Simulation summary

r2SCAN+rVV10 predicts that a T-phase (P4mm) KNbO3 (001) layer between two grounded V (001) contacts (16 cation planes thick, ending in NbO2 below and KO above, bcc V strained to fit the film, abrupt single-domain model, polarized away from the top interface, reached by spontaneous reversal from the opposite polarity, planes counted from the interface that the polarization points away from) (remark: not checked against measurements; the electrode is strained by up to 5.8%) has a mean net Bader charge on the cations of cation layer 13 of 0.83 e, a mean net Bader charge on the cations of cation layer 14 of 2.82 e, a mean net Bader charge on the cations of cation layer 15 of 0.84 e and a mean net Bader charge on the cations of cation layer 16 of 1.98 e.